Q: What does HSE06 (relaxed in HSE06) give for low-density a-InGaZnO₄ containing one V_O, ρ = 4.75 g cm⁻³ (sample #4, 168 atoms) (remark: a learned potential made the glass; not checked against measurements; the RPA puts such levels lower in energy; corrected for the glass's own relaxation)?
A: The +2/0 transition level depth below the conduction band edge, from the global-minimum site of each charge state is 0.18 eV.